Calculated properties

We ran MACE-MPA-0+D3(BJ) (machine-learned potential) on LuGaAl2Se6 (R3m) and found that its formation energy is -1.0 eV atom⁻¹.

We ran r2SCAN meta-GGA on In2Ga2BNP4 (Cm) and found that its formation energy is -0.2 eV atom⁻¹.

We ran DFT (PBEsol) on PtPd2Si2 (P4/mbm) and found that its formation energy is -0.6 eV atom⁻¹.

We ran r2SCAN+D3(BJ) on Mg6TiO8 (Fm-3m) and found that its formation energy is -3.1 eV atom⁻¹.

We ran PET-OMat-S (machine-learned potential) on MnPt2Ga (Fm-3m) and found that its formation energy is -0.5 eV atom⁻¹.

We ran r2SCAN+rVV10 on CsRb3Fe2O4 (Amm2) (remark: doubtful: it includes the strain energy of another functional's geometry) and found that its formation energy is -1.3 eV atom⁻¹.

When MgTa3B8 (P6/mmm) is calculated with BLYP, the formation energy is -0.5 eV atom⁻¹.

We ran SOGGA11 on Zr5Al (Cmmm) and found that its formation energy is -0.2 eV atom⁻¹.

When KNaPH (P3m1) is calculated with MACE-MPA-0 (machine-learned potential), the formation energy is -0.4 eV atom⁻¹.

When Sc2PbZrO6 (R3) is calculated with r2SCAN meta-GGA, the formation energy is -3.2 eV atom⁻¹.

We ran RPA@r2SCAN on TeAsF (P3m1) and found that its formation energy is -0.8 eV atom⁻¹.

When Ca2HfTaN4 (P2/m) is calculated with DFT (PBEsol), the formation energy is -1.6 eV atom⁻¹.

When Cd4S3Se (I4/mmm) is calculated with HSE06 hybrid DFT, the formation energy is -0.6 eV atom⁻¹.

We ran vdW-DF2 on magnesium silicon diphosphide (MgSiP2) (Cm) and found that its formation energy is -0.5 eV atom⁻¹.

We ran r2SCAN meta-GGA on NiGaSn (F-43m) and found that its formation energy is -0.2 eV atom⁻¹.

When NbV3Pd8 (C2/m) is calculated with r2SCAN meta-GGA, the formation energy is -0.3 eV atom⁻¹.

When BaLi3 (Pmmm) is calculated with MS-PBEl, the formation energy is 0.0 eV atom⁻¹.

We ran MS-PBEl on TaWRu3 (Cmcm) and found that its formation energy is 0.0 eV atom⁻¹.

We ran r2SCAN meta-GGA on lithium nitrate (LiNO3) (R-3c) and found that its formation energy is -1.0 eV atom⁻¹. As measured, it has a formation enthalpy of -115.35 kcal/mol (298 K).

When BaSr3Sn2Te6 (Cm) is calculated with DFT (PBEsol), the formation energy is -1.2 eV atom⁻¹.

We ran DFT (PBEsol) on WNbC2 (Amm2) and found that its formation energy is -0.2 eV atom⁻¹.

We ran rVV10 on TiPtSTe3 (Pm) and found that its formation energy is -0.6 eV atom⁻¹.

We ran PET-MAD-S 1.6 (machine-learned potential) on HfNbCN (I41md) and found that its formation energy is -1.3 eV atom⁻¹.

We ran HSE06 hybrid DFT on RhNiIn2 (Fm-3m) (remark: doubtful: it includes the strain energy of another functional's geometry) and found that its formation energy is -0.4 eV atom⁻¹.